DFT results

Task: estimate the LAK on r2SCAN geometries result for an O atom (neighbours Ga at 1.88 Å (which has 4 O), Ga at 1.89 Å (3 O), Ga at 1.92 Å (4 O); 3.01 Å from the defect) at an O vacancy (charge 0; the missing O was bonded to 1 In and 2 Ga; nearest metals Ga at 1.7 Å, In at 1.9 Å, Ga at 2.4 Å, In at 3.3 Å and Ga at 3.4 Å) in amorphous InGaZnO4 generated with a cooling rate of 3 K/ps (remark: such values missed their lab check; a learned potential made the glass).
Answer: oxygen-17 quadrupolar coupling C_Q 4.73 MHz and electric field gradient asymmetry parameter 0.64